Computed values

[RPBE ΔSCF on r²SCAN+rVV10 geometries] clean (001)-oriented C54 TiSi2 surface, surface Ti atom (bonded to 8 Si, and to O of the adsorbate; 0.2 Å above the adsorbate-free surface's top heavy atom) beside intact adsorbed OH, adsorbed at an areal density of 0.64/nm² (remark: its lab check passed, but had no case like this; the thin slab distorts; the surface is metastable, as it has a lower form): Ti 2p3/2 relative binding energy (substrate line set to zero) = 1.04 eV
[r²SCAN with semicore states] amorphous In2O3, In atom (bonded to 5 O at 2.03 to 2.24 Å), defect-free, quenched sample 2 (remark: such values missed their lab check, which had only other elements; a learned potential made the glass): C_Q (e²qQ/h) of ¹¹⁵In = -182 MHz
[r²SCAN+rVV10//rev-vdW-DF2] HN(CH3)2 adsorbed at the (011) face of PtSi with Si termination (axis convention b < a < c) (remark: the same calculation in rev-vdW-DF2 missed its lab check on binding energies): harmonic Gibbs free energy of adsorption at 10 Pa and 200 °C = -0.60 eV, harmonic Gibbs free energy of adsorption at 10 Pa and 300 °C = -0.35 eV, harmonic Gibbs free energy of adsorption at 10 Pa and 400 °C = -0.09 eV
[r²SCAN molecular dynamics] silicon dioxide (SiO2), O knock-on, low-quartz structure, supercell of 180 atoms at 0 K, struck atom bound to 2 Si and launched with 22.6 eV along [-0.02 0.02 0.01 -1], 43° from the vector to a bonded atom, Si at forward distance 1.2 Å and lateral offset 1.1 Å, one simulation: distance of the primary knock-on atom (PKA) from its initial position at 313.57 fs = 4.07 Å
[transition-state theory on r²SCAN+rVV10] Ru(0001) (clean surface), tetrakis(dimethylamido)titanium adsorbed on a full inhibitor layer of (dimethylamino)trimethylsilane (bound by SiMe3(NMe2) → SiC5H14N* + ½ H2; 1.9 per nm²), less one molecule per cell,, lateral cell area 1.57 nm², under 10 Pa of gas (remark: not checked against measurements; with estimated vibrations): log10(equilibrium coverage) of the molecularly adsorbed species at 250 °C, as a fraction of sites and with reactions neglected = -0.1
[DFT-PBEsol] diamond-cubic Ge (space group Fd-3m), interstitial H, charge -1 (remark: from a small supercell, whose images affect the defect strongly; the host's gap nearly or wholly closes in this functional; sensitive to a small gap between the defect's levels): smallest eigenvalue of the on-site force-constant matrix of H = 1.6 eV/Å², intermediate principal on-site spring constant k_mid of hydrogen = 1.6 eV/Å², on-site force constant of H along the stiffest direction = 6.3 eV/Å²
[optB88-vdW//r²SCAN+rVV10] bare Cu(111), reaction Ru(tmm)(CO)3 → Ru(CO)3* + tmm* (Ru(tmm)(CO)3 = tricarbonyl(trimethylenemethane)ruthenium) at a full inhibitor layer of 1-hexyne (bound by BuCCH → C6H9* + ½ H2; 6.1 per nm²), 1.48 nm² cell (remark: not checked against measurements; from a constrained structure, not a true saddle; the inhibitors move aside, over an unknown barrier): transition-state energy referenced to the reactants at infinite separation = 4.22 eV, activation barrier relative to the adsorbed state = 4.60 eV, inhibitor-induced shift in transition-state energy (inhibited minus uninhibited surface, each at its best site) = 4.32 eV
[r²SCAN-D4//PBE0-D3(BJ)] gas-phase reaction NHBr2 → NBr2 + H (remark: not checked against measurements): ΔH_diss(298 K) of the bond = 318.5 kJ mol⁻¹